Simulation summary

Crystal	Symmetry	System	Method	Near-Fermi-level density of states (DOS, window half-width ≈ 0.2 eV) [states/eV per atom]
SrPt₂Zn₄	P4₂/mnm	(001) face, film thickness 10.3 Å	optB88-vdW	0.322
Sr₂Ag₆Sn	P3̄m1	-	r²SCAN	0.431